DFT results

ligand-exchange equilibrium [TaO(OH)3(H2O)2] + H3PO4 ⇌ [Ta(HPO4)(OH)3(H2O)2] + H2O in water, ligand, in any protonation state: phosphate by ωB97M-V/SMD//B3LYP-D4 with 12 explicit outer waters (remark: not checked against measurements, and ωB97M-V/SMD's mean absolute error on binding constants is 1.8 log units) => decadic logarithm of K_eq at 25 °C 5.8, standard reaction Gibbs energy at 25 °C -33.1 kJ mol⁻¹
reaction [TaO(OH)3(H2O)2] + C7H5NO4 ⇌ [Ta(C7H3NO4)(OH)3(H2O)] + 2 H2O in aqueous solution, ligand, in any protonation state: dipicolinate by ωB97M-V/C-PCM//B3LYP-D4 with no outer waters (remark: not checked against measurements, and ωB97M-V/SMD's mean absolute error on binding constants is 8.1 log units) => decadic logarithm of K_eq at 25 °C 17.4
the aqueous equilibrium [MoO2(H3SiO4)(OH)(H2O)2] + H4SiO4 ⇌ [MoO2(H3SiO4)2(H2O)2] + H2O, ligand, in any protonation state: silicate by ωB97M-V/SMD//B3LYP-D4 with no outer waters (remark: not checked against measurements, and ωB97M-V/SMD's mean absolute error on binding constants is 8.1 log units) => decadic logarithm of K_eq at 25 °C -0.3, standard reaction Gibbs energy at 25 °C 1.9 kJ mol⁻¹
aqueous equilibrium [WO3(OH)]⁻ + H3PO4 + H2O ⇌ [WO2(HPO4)(OH)(H2O)2]⁻, ligand, in any protonation state: phosphate by ωB97M-V/SMD//B3LYP-D4 with 12 explicit outer waters (remark: not checked against measurements, and ωB97M-V/SMD's mean absolute error on binding constants is 1.8 log units) => decadic logarithm of K_eq at 25 °C 6.6, standard reaction Gibbs energy at 25 °C -37.9 kJ mol⁻¹
reaction of [TiO(H2O)5]²⁺ with H4SiO4 in water to give [Ti(H3SiO4)(OH)(H2O)4]²⁺ and H2O, ligand, in any protonation state: silicate by LC-ωPBE-D3(BJ)/SMD//B3LYP-D4 with no outer waters (remark: not checked against measurements, and ωB97M-V/SMD's mean absolute error on binding constants is 8.1 log units) => decadic logarithm of K_eq at 25 °C -1.0
[Hf(OH)6]²⁻(aq) + HF(aq) ⇌ [HfF(OH)5]²⁻(aq) + H2O by r2SCAN-D4/SMD//B3LYP-D4 with no outer waters (remark: not checked against measurements, and ωB97M-V/SMD's mean absolute error on binding constants is 8.1 log units) => decadic logarithm of K_eq at 25 °C 14.2
the aqueous equilibrium [Hf(OH)4(H2O)2] + HCO3⁻ + H⁺ ⇌ [Hf(CO3)(OH)2(H2O)3] + H2O, ligand, in any protonation state: carbonate by PBE0-D3(BJ)/SMD//B3LYP-D4 with no outer waters and a literature proton hydration energy (remark: not checked against measurements, and ωB97M-V/SMD's mean absolute error on binding constants is 8.1 log units) => decadic logarithm of K_eq at 25 °C 11.3
aqueous equilibrium [AsO2(HO2)2]⁻ + H2O2 + H2O ⇌ [As(HO2)3(OH)3]⁻, ligand, in any protonation state: peroxide by ωB97M-V/SMD//B3LYP-D4 with 12 explicit outer waters plus a DLPNO-CCSD(T) correction found without them (remark: not checked against measurements, and ωB97M-V/SMD's mean absolute error on binding constants is 1.8 log units) => decadic logarithm of K_eq at 25 °C -6.9
addition of neutral H2O2 to [Ge(OH)4] yielding [Ge(HO2)(OH)3(H2O)] in aqueous medium, ligand, in any protonation state: peroxide by PBE0-D3(BJ)/SMD//B3LYP-D4 with no outer waters (remark: not checked against measurements, and ωB97M-V/SMD's mean absolute error on binding constants is 8.1 log units) => decadic logarithm of K_eq at 25 °C -7.1
the aqueous equilibrium [SiF(OH)4]⁻ + HF ⇌ [SiF2(OH)3]⁻ + H2O by ωB97M-V/SMD//B3LYP-D4 with 12 explicit outer waters plus a DLPNO-CCSD(T) correction found without them (remark: not checked against measurements, and ωB97M-V/SMD's mean absolute error on binding constants is 1.8 log units) => decadic logarithm of K_eq at 25 °C 5.8
ligand-exchange equilibrium [Si(OH)4] + C6H8O7 ⇌ [Si(C6H6O7)(OH)2(H2O)] + H2O in water, ligand, in any protonation state: citrate by ωB97M-V/SMD//B3LYP-D4 with 12 explicit outer waters (remark: not checked against measurements, and ωB97M-V/SMD's mean absolute error on binding constants is 1.8 log units) => decadic logarithm of K_eq at 25 °C 0.3, standard reaction Gibbs energy at 25 °C -1.6 kJ mol⁻¹
the aqueous equilibrium [MoO(OH)3(H2O)] + HF ⇌ [MoOF(OH)2(H2O)2] by PBE0-D3(BJ)/SMD//B3LYP-D4 with no outer waters (remark: not checked against measurements, and ωB97M-V/SMD's mean absolute error on binding constants is 8.1 log units) => decadic logarithm of K_eq at 25 °C 4.8
ligand-exchange equilibrium [TiF3(OH)(H2O)2] + HF ⇌ [TiF4(H2O)2] + H2O in water by PBE0-D3(BJ)/SMD//B3LYP-D4 with no outer waters (remark: not checked against measurements, and ωB97M-V/SMD's mean absolute error on binding constants is 8.1 log units) => decadic logarithm of K_eq at 25 °C 7.0
ligand-exchange equilibrium [Ge(H3SiO4)(OH)3] + H4SiO4 ⇌ [Ge(H3SiO4)2(OH)2] + H2O in water, ligand, in any protonation state: silicate by ωB97M-V/SMD//B3LYP-D4 with no outer waters (remark: not checked against measurements, and ωB97M-V/SMD's mean absolute error on binding constants is 8.1 log units) => decadic logarithm of K_eq at 25 °C -0.2, standard reaction Gibbs energy at 25 °C 1.2 kJ mol⁻¹
ligand-exchange equilibrium [WO2(OH)2(H2O)2] + H4SiO4 ⇌ [WO2(H3SiO4)(OH)(H2O)2] + H2O in water, ligand, in any protonation state: silicate by ωB97M-V/C-PCM//B3LYP-D4 with no outer waters (remark: not checked against measurements, and ωB97M-V/SMD's mean absolute error on binding constants is 8.1 log units) => decadic logarithm of K_eq at 25 °C 2.8
aqueous equilibrium [AsO2(OH)2]⁻ + H3PO4 ⇌ [As(HPO4)(OH)4]⁻, ligand, in any protonation state: phosphate by ωB97M-V/C-PCM//B3LYP-D4 with no outer waters (remark: not checked against measurements, and ωB97M-V/SMD's mean absolute error on binding constants is 8.1 log units) => decadic logarithm of K_eq at 25 °C 2.7
aqueous equilibrium [TiCl(OH)(H2O)4]²⁺ + Cl⁻ + H⁺ ⇌ [TiCl2(H2O)4]²⁺ + H2O by ωB97M-V/SMD//B3LYP-D4 with 12 explicit outer waters (remark: not checked against measurements, and ωB97M-V/SMD's mean absolute error on binding constants is 1.8 log units) => decadic logarithm of K_eq at 25 °C -13.2, standard reaction Gibbs energy at 25 °C 75.1 kJ mol⁻¹
addition of neutral NH2OH to [Sb(OH)3] yielding [Sb(NH2OH)(OH)3] in aqueous medium, ligand, in any protonation state: hydroxylamine by DLPNO-CCSD(T)/CBS//B3LYP-D4 plus ωB97M-V/SMD solvation with no outer waters (remark: not checked against measurements, and ωB97M-V/SMD's mean absolute error on binding constants is 8.1 log units) => decadic logarithm of K_eq at 25 °C -4.1
aqueous equilibrium [NbO(OH)4(H2O)]⁻ + C6H8O7 ⇌ [Nb(C6H5O7)(OH)3]⁻ + 3 H2O, ligand, in any protonation state: citrate by PBE0-D3(BJ)/SMD//B3LYP-D4 with no outer waters (remark: not checked against measurements, and ωB97M-V/SMD's mean absolute error on binding constants is 8.1 log units) => decadic logarithm of K_eq at 25 °C 19.3
ligand-exchange equilibrium [As(OH)3] + C3H4O4 ⇌ [As(C3H3O4)(OH)2] + H2O in water, ligand, in any protonation state: malonate by ωB97M-V/C-PCM//B3LYP-D4 with no outer waters (remark: not checked against measurements, and ωB97M-V/SMD's mean absolute error on binding constants is 8.1 log units) => decadic logarithm of K_eq at 25 °C -1.9
aqueous conversion of Sn(OH)4(H2O)2, HSO4⁻ and H⁺ into Sn(SO4)(OH)2(H2O)3 plus H2O, ligand, in any protonation state: sulfate by ωB97M-V/SMD//B3LYP-D4 with 12 explicit outer waters plus a DLPNO-CCSD(T) correction found without them (remark: not checked against measurements, and ωB97M-V/SMD's mean absolute error on binding constants is 1.8 log units) => decadic logarithm of K_eq at 25 °C 5.3
addition of neutral H3PO4 to [Ge(OH)4] yielding [Ge(H2PO4)(OH)3(H2O)] in aqueous medium, ligand, in any protonation state: phosphate by PBE0-D3(BJ)/SMD//B3LYP-D4 with no outer waters (remark: not checked against measurements, and ωB97M-V/SMD's mean absolute error on binding constants is 8.1 log units) => decadic logarithm of K_eq at 25 °C -1.9
formation of [Zr(C2H6O7P2)(H2O)6]²⁺ from [Zr(OH)2(H2O)6]²⁺ and C2H8O7P2 with release of 2 H2O in aqueous solution, ligand, in any protonation state: 1-hydroxyethane-1,1-diphosphonate by r2SCAN-D4/SMD//B3LYP-D4 with 12 explicit outer waters (remark: not checked against measurements, and ωB97M-V/SMD's mean absolute error on binding constants is 1.8 log units) => decadic logarithm of K_eq at 25 °C 4.9
aqueous equilibrium [SbCl3(OH)]⁻ + Cl⁻ + H⁺ ⇌ [SbCl4(H2O)]⁻ by ωB97M-V/C-PCM//B3LYP-D4 with no outer waters and a literature proton hydration energy (remark: not checked against measurements, and ωB97M-V/SMD's mean absolute error on binding constants is 8.1 log units) => decadic logarithm of K_eq at 25 °C -0.4
the aqueous equilibrium [TaO(OH)3(H2O)2] + HSO4⁻ + H⁺ ⇌ [Ta(SO4)(OH)3(H2O)2] + H2O, ligand, in any protonation state: sulfate by PBE0-D3(BJ)/SMD//B3LYP-D4 with no outer waters and a literature proton hydration energy (remark: not checked against measurements, and ωB97M-V/SMD's mean absolute error on binding constants is 8.1 log units) => decadic logarithm of K_eq at 25 °C 8.9
solution-phase exchange [Ge(OH)5]⁻ + H2O2 ⇄ [Ge(HO2)(OH)4]⁻ + H2O (solvent: water), ligand, in any protonation state: peroxide by ωB97M-V/SMD//B3LYP-D4 with no outer waters (remark: not checked against measurements, and ωB97M-V/SMD's mean absolute error on binding constants is 8.1 log units) => decadic logarithm of K_eq at 25 °C 1.8, standard reaction Gibbs energy at 25 °C -10.1 kJ mol⁻¹
aqueous equilibrium [Sb(OH)3] + H3PO4 + H2O ⇌ [Sb(H2PO4)(OH)2(H2O)2], ligand, in any protonation state: phosphate by ωB97M-V/SMD//B3LYP-D4 with 12 explicit outer waters plus a DLPNO-CCSD(T) correction found without them (remark: not checked against measurements, and ωB97M-V/SMD's mean absolute error on binding constants is 1.8 log units) => decadic logarithm of K_eq at 25 °C -1.6
aqueous equilibrium [ZrCl(OH)(H2O)6]²⁺ + Cl⁻ + H⁺ ⇌ [ZrCl2(H2O)6]²⁺ + H2O by ωB97M-V/SMD//B3LYP-D4 with no outer waters and a literature proton hydration energy (remark: not checked against measurements, and ωB97M-V/SMD's mean absolute error on binding constants is 8.1 log units) => decadic logarithm of K_eq at 25 °C -0.2, standard reaction Gibbs energy at 25 °C 1.0 kJ mol⁻¹
reaction [Zr(OH)4(H2O)2] + C3H7NO2 ⇌ [Zr(C3H6NO2)(OH)3(H2O)] + 2 H2O in aqueous solution, ligand, in any protonation state: L-alaninate by PBE0-D3(BJ)/SMD//B3LYP-D4 with 12 explicit outer waters (remark: not checked against measurements, and ωB97M-V/SMD's mean absolute error on binding constants is 1.8 log units) => decadic logarithm of K_eq at 25 °C 3.1
the aqueous equilibrium [Sb(OH)4]⁻ + C2H5NO2 ⇌ [Sb(C2H4NO2)(OH)3]⁻ + H2O, ligand, in any protonation state: glycinate by DLPNO-CCSD(T)/CBS//B3LYP-D4 plus ωB97M-V/SMD solvation with no outer waters (remark: not checked against measurements, and ωB97M-V/SMD's mean absolute error on binding constants is 8.1 log units) => decadic logarithm of K_eq at 25 °C 4.6
[Hf(HO2)(O2)(OH)3(H2O)]²⁻(aq) + H2O2(aq) ⇌ [Hf(HO2)2(O2)(OH)2]²⁻(aq) + 2 H2O, ligand, in any protonation state: peroxide by ωB97M-V/C-PCM//B3LYP-D4 with no outer waters (remark: not checked against measurements, and ωB97M-V/SMD's mean absolute error on binding constants is 8.1 log units) => decadic logarithm of K_eq at 25 °C 3.9
solution-phase exchange [TeO(HO2)2(OH)3]⁻ + H2O2 ⇄ [TeO(HO2)3(OH)2]⁻ + H2O (solvent: water), ligand, in any protonation state: peroxide by ωB97M-V/SMD//B3LYP-D4 with no outer waters (remark: not checked against measurements, and ωB97M-V/SMD's mean absolute error on binding constants is 8.1 log units) => decadic logarithm of K_eq at 25 °C -3.5, standard reaction Gibbs energy at 25 °C 19.9 kJ mol⁻¹